Compound  Space group  Functional  Remark  Theoretical gap between filled and empty bands at the mesh's k-points, which can be wider than the band gap (0 if under 0.1 eV) [eV]
hexagonal Tl<sub>2</sub>Fe<sub>3</sub>Ho  P6/mmm, #191  DFT (PBE)  4f levels left out  0.00
EuBi2Nb2O9  Cmc21  PBE+U  -  0.45
monoclinic CoAgAsO<sub>4</sub>  P2<sub>1</sub>/c, #14  r2SCAN meta-GGA  -  0.84
triclinic NiMn<sub>2</sub>K<sub>3</sub>O<sub>6</sub>  P-1, #2  r2SCAN meta-GGA  -  0.91
hexagonal Ru<sub>2</sub>VBa<sub>3</sub>O<sub>9</sub>  P6<sub>3</sub>/mmc, #194  r2SCAN meta-GGA  -  0.00
Y2CoSiGe  C2/m  DFT (PBE)  -  0.00
monoclinic BiEu<sub>3</sub>Sb<sub>5</sub>  P2<sub>1</sub>/m, #11  PBE+U  -  0.00
rhombohedral GaMn<sub>9</sub>Mg<sub>2</sub>O<sub>16</sub>  R3m, #160  PBE+U  -  0.00
cubic Ni<sub>2</sub>Li<sub>3</sub>Ge<sub>3</sub>  Pn-3m, #224  DFT (PBE)  -  0.00
K<sub>3</sub>TmV<sub>2</sub>O<sub>8</sub>  No. 164  PBE+U  4f levels left out  3.41
orthorhombic CoVAs  Pnma, #62  DFT (PBE)  -  0.00
MgFeMo2O8  C2/m  PBE+U  -  3.02
V3Cu3B  Fd-3m  DFT (PBE)  -  0.00
orthorhombic AuCrNa<sub>4</sub>O<sub>5</sub>  Cmcm, #63  r2SCAN meta-GGA  -  0.60
tetragonal Zn<sub>3</sub>Ru<sub>8</sub>Eu  I4<sub>1</sub>/amd, #141  PBE+U  -  0.00
orthorhombic VNa<sub>2</sub>O<sub>3</sub>  Pnma, #62  r2SCAN meta-GGA  -  1.29
orthorhombic Mn<sub>3</sub>RbF<sub>10</sub>  Pmma, #51  r2SCAN meta-GGA  -  0.00
orthorhombic GaPd<sub>2</sub>Eu  Pnma, #62  PBE+U  -  0.00
triclinic CrIrCa<sub>2</sub>O<sub>6</sub>  P-1, #2  PBE+U  -  0.00
monoclinic Ni<sub>2</sub>Rb<sub>4</sub>O<sub>5</sub>  P2<sub>1</sub>/c, #14  r2SCAN meta-GGA  -  1.21
LiSbVO4  P4322  r2SCAN meta-GGA  -  0.36
monoclinic Co<sub>4</sub>YCaO<sub>7</sub>  C2, #5  PBE+U  -  0.26
orthorhombic NiNa<sub>5</sub>O<sub>4</sub>  Pmn2<sub>1</sub>, #31  PBE+U  -  2.03
MgV2O5  Cmcm  r2SCAN meta-GGA  -  1.36
hexagonal GaFe<sub>12</sub>Sc<sub>2</sub>Ge<sub>11</sub>  P-6m2, #187  DFT (PBE)  -  0.00
cubic Zn<sub>16</sub>CuCo<sub>6</sub>Zr<sub>6</sub>  Fm-3m, #225  DFT (PBE)  -  0.00
NdCr4B  P6/mmm  DFT (PBE)  4f levels left out  0.00
triclinic NiV<sub>3</sub>Cd<sub>2</sub>O<sub>8</sub>  P-1, #2  PBE+U  -  1.03
triclinic Fe<sub>3</sub>MnLi<sub>4</sub>O<sub>8</sub>  P-1, #2  PBE+U  -  1.30
Ca2FeRh4C4  Fmmm  DFT (PBE)  -  0.00
La4Os4Fe2O19  I222  PBE+U  -  0.00
Cr2Si2O7  C2/m  PBE+U  -  3.06